Simulation summary

We ran DD-PBE0 on HSE06 geometries on S_O–Ti_Hf in monoclinic hafnia (space group P2_1/c) (charge -2, spin 1, on the O site with 3 Hf at a mean 2.08 Å, about C1 symmetry, nucleus: Hf with 6 O at 2.05 to 2.32 Å and 1 S at 2.36 Å, 4.42 Å from the atom with the most spin) (remark: hardly checked against measurements for such a metal; the isotropic part lacks core polarization) and found that its ¹⁷⁷Hf Fermi contact hyperfine interaction is 6.00 MHz and its ¹⁷⁷Hf dipolar HFC A_dip (A∥ = A_iso + 2A_dip) is 0.28 MHz.